## tetragonal Cu$_2$CaO$_4$ (space group I4$_1$/a, No. 88)
derived from AMSET without the carriers' screening of phonons (r²SCAN's bands fitted to HSE06's, with spin-orbit coupling), and from the phonons' Boltzmann equation (r²SCAN+U+rVV10) results
peak n-type ZT at 600 K with the lattice thermal conductivity scaled from 300 K: 0.054

## orthorhombic Ga$_3$YSrO$_7$ (space group Cmm2, No. 35), element: O, site: O1
BSE on r²SCAN results
energy of the first O K-edge peak below the conduction band minimum (BSE): -0.1 eV
X-ray linear dichroism (XLD) at the oxygen K edge: 1.67 Mb

## orthorhombic In$_2$Sr$_3$P$_4$ (space group Pnnm, No. 58)
strained cells' stresses (r²SCAN+rVV10) results
P-wave modulus M as provided to AMSET: 92 GPa

## tetragonal ZnCd$_4$S$_5$ (space group I$\bar{4}$, No. 82)
HSE06 results
calculated band gap E$_g$: 2.28 eV

## trigonal Cd$_4$MgO$_5$ (space group P3m1, No. 156)
r²SCAN results
net magnetization: 0.00 μB/atom

## AlOF (space group Pnma), (210) surface
r²SCAN+rVV10 results
E$_{surf}$: 1.37 J/m²

## rhombohedral Sc$_8$N$_5$ (space group R$\bar{3}$m, No. 166)
r²SCAN results
modulus of elasticity in shear: 70 GPa
E-modulus: 177 GPa

## trigonal cadmium diarsenide(11$\bar{2}$0) slab (space group P$\bar{3}$m1, No. 164)
r²SCAN+D4 results
E$_{surf}$: 0.34 J/m²

## tetragonal AlIn$_2$As$_3$ (space group I$\bar{4}$m2, No. 119)
HSE06 results
phonon thermal conductivity in the direction of highest conductivity at 300 K from HSE06 Boltzmann transport calculations: 22.62 W/mK

## orthorhombic CdErCsTe$_3$(0 1 0) slab (space group Cmcm, No. 63)
r²SCAN+rVV10 results
remark: 4f levels left out
valence band maximum below the vacuum level: 2.80 eV

## trigonal TiY$_2$N$_3$ (space group P$\bar{3}$m1, No. 164)
r²SCAN results
V/N: 12.7 Å³ per atom

## monoclinic Mn$_4$Sc$_3$LuSi$_4$ (space group Pm, No. 6)
r²SCAN+rVV10 results
ω$_p$ (E ∥ a): 1.25 eV
ω$_p$,b: 1.76 eV
plasma frequency for light polarized along c: 1.32 eV
largest principal value of the plasma frequency tensor: 1.76 eV
majority-spin plasma frequency squared minus minority-spin plasma frequency squared: 0 eV²

## tetragonal MnMg$_3$Te$_4$ (space group P$\bar{4}$m2, No. 115)
r²SCAN results
formation energy: -0.94 eV per atom

## tetragonal SmLa$_2$Si$_2$ (space group P4/mbm, No. 127)
r²SCAN+rVV10 results
V/N: 27.2 Å³ per atom

## tetragonal IrCrO$_4$ (space group I4$_1$md, No. 109)
r²SCAN results
calculated band gap E$_g$: 0.00 eV

## monoclinic NbKS$_5$ (space group P2$_1$/c, No. 14)
r²SCANh results
net magnetization: 0.00 μB/atom